crystal & symmetry & case & theory & V/N [A^3/atom] \\
\hline
Sc3C2 & P-3m1 & at 5 GPa & GGA-PBEsol & 15 \\